Within GGA-PBEsol, monoclinic HfSnO<sub>4</sub> in No. 14 is found to have a calculated E<sub>g</sub>^dir of 2.545 eV.